| compound | symmetry | method | remark | E_f [eV atom⁻¹] |
|---|---|---|---|---|
| LiGaO2 | P4/mmm | RPBE+D3 | doubtful: it includes the strain energy of another functional's geometry | -1.8 |